formula  space group  method  energy gain upon hole self-trapping [eV]  depth of the hole polaron level [eV]
Cs3KF4  Pm-3m  DFT-r2SCAN  1.07  4.39
Rb2O2  Immm  DFT-r2SCAN  0.68  1.69
PbF2  Fm-3m  DFT-r2SCAN  1.37  2.99
Cs3MgBrCl4  I4/mcm  r²SCAN+rVV10  0.68  1.60